{"compound": "ordered MgSe₀.₅S₀.₅", "space_group": "P4̄m2, no. 115", "method": "RPA@r2SCAN", "mixing enthalpy with respect to F4̄3m MgSe and F4̄3m MgS [meV atom⁻¹]": 10.29}